Simulation summary

Calculations on substitutional Nb on the Ir site at the maximum of the generalized stacking fault energy (GSFE) curve for 1/6[11-2] slip on the (111) plane in iridium (Ir) (space group Fm-3m) with PBEsol on r2SCAN geometries (remark: not checked against measurements) yield a segregation energy (on the site nearest the fault plane, negative if bound) of -0.066 eV and a segregation energy (on the lowest site near the fault, negative if bound) of -0.176 eV. With HSE06 ΔSCF on r2SCAN+rVV10 geometries, we obtain for a surface Zr atom (bonded to 6 O; 1.1 Å below the surface's top heavy atom; one of 4 alike) of bare (001) surface of monoclinic ZrO$_{2}$ (remark: its lab check passed, but had no case like this; the surface is metastable, as it has a lower form; its calibration, in a metal, may not carry over; less sure for a transition metal in a compound) a core-level Zr 3d5/2 binding energy (from the vacuum level, calibrated to one measured line) of 187.13 eV.